At the harmonic transition-state theory on r²SCAN+rVV10//rev-vdW-DF2 level, the reaction Al(CH3)(Cp)* → Al(Cp)* + CH3* on Al-terminated θ-CuAl2(001) (remark: the same calculation in rev-vdW-DF2 missed its lab check on barriers; the barrier may be far too high, as the path may not begin at the reactant's lowest pose; the path may not begin at the reactant's pose) shows a common logarithm of the rate constant of the back reaction in s⁻¹ per site, at 300 °C and unit coverages of 8.3.
According to harmonic transition-state theory on RPBE//rev-vdW-DF2, bond scission in CH₃CH₂CH₃* yielding CH₃CH₂CH₂* + H* on Si-terminated HfSi(210) (axes chosen so that b < c < a) has a common logarithm of the rate constant of the back reaction in s⁻¹ per site, at 300 °C and unit coverages of 9.5 and a log10 of the reaction probability per gas-surface collision at 300 °C of -15.1.
According to harmonic transition-state theory on r²SCAN+rVV10//rev-vdW-DF2, RuH(PF₂)₂(PF₃)₂* → RuH(PF₂)(PF₃)₂* + PF₂* on Ru(0001) (remark: the same calculation in rev-vdW-DF2 missed its lab check on barriers; the saddle has no imaginary mode on a rigid slab; the path may not begin at the reactant's pose) has a common logarithm of the rate constant of the back reaction in s⁻¹ per site, at 300 °C and unit coverages of 9.7.
At the harmonic transition-state theory on RPBE//rev-vdW-DF2 level, the elementary step CH₃CHCH₂* → CH₂CHCH₂* + H* on CH₃C-covered Rh(111) with 4.0 preadsorbed CH₃C per nm² (periodic surface cell of 1.01 square nanometres) shows a common logarithm of the rate constant of the back reaction in s⁻¹ per site, at 300 °C and unit coverages of 5.9.
At the harmonic transition-state theory on optB88-vdW//rev-vdW-DF2 level, SiFI* → SiF* + I* on the Si-terminated tetragonal MoSi₂(112) surface (remark: the same calculation in rev-vdW-DF2 missed its lab check on barriers; the surface itself rearranges) shows a common logarithm of the rate constant of the back reaction in s⁻¹ per site, at 300 °C and unit coverages of 10.1.
At the harmonic transition-state theory on r²SCAN+rVV10//rev-vdW-DF2 level, the reaction Al(CH3CH(CH3)O)(C2H5)2* → Al(C2H5)2* + CH3CH(CH3)O* on Al-terminated Al3Ti(110) (remark: the same calculation in rev-vdW-DF2 missed its lab check on barriers; only an estimate, as no saddle converged; a reactant or product has no intact minimum) shows a common logarithm of the rate constant of the back reaction in s⁻¹ per site, at 300 °C and unit coverages of 8.4.
At the harmonic transition-state theory on RPBE//rev-vdW-DF2 level, the reaction N2H4* → NH2NH* + H* on Mo(110) precovered with 10.7 O per nm² (1.12 nm² cell) (remark: the layer rearranges into a lower form than its reference; the layer has a lower arrangement that the search missed; the barrier may be too high, as the path starts above the reactants' lowest state) shows a common logarithm of the rate constant of the back reaction in s⁻¹ per site, at 300 °C and unit coverages of -2.9.
At the harmonic transition-state theory on optB88-vdW//rev-vdW-DF2 level, the reaction Co(CH3CH(CH2)CH3)(tmeda)Cl* → Co(tmeda)Cl* + CH3CH(CH2)CH3* on Al/Co-terminated CoAl(110) (tmeda: tetramethylethylenediamine) (remark: the same calculation in rev-vdW-DF2 missed its lab check on barriers; the barrier may be far too high, as the path may not begin at the reactant's lowest pose) shows a common logarithm of the rate constant of the back reaction in s⁻¹ per site, at 300 °C and unit coverages of 1.5.